Calculated properties

When Li2PtH2 (Immm) (r2SCAN structure, axes a < b < c) is calculated with PBEsol, the ballistic conductance per area (across the (001) plane) is 0.0728 ×10¹⁵ S/m², the ballistic conductance per area (across the (100) plane) is 0.355 ×10¹⁵ S/m², the ballistic conductance per area (across the (010) plane) is 0.275 ×10¹⁵ S/m², the ballistic conductance per area (across the (110) plane) is 0.371 ×10¹⁵ S/m², the ballistic conductance per area (across the (101) plane) is 0.341 ×10¹⁵ S/m² and the ballistic conductance per area (across the (011) plane) is 0.262 ×10¹⁵ S/m². We ran PBEsol on rescaled r2SCAN geometries on H trapped at a vacancy of C in V2AlC (P63/mmc) (H next to 6 V, including the vacancy's formation, H taken from H2 gas, removed C referred to the pure element) (remark: not checked against measurements) and found that its solution energy (without zero-point energy) is 1.52 eV and its solution energy (with zero-point energy from r2SCAN) is 1.56 eV.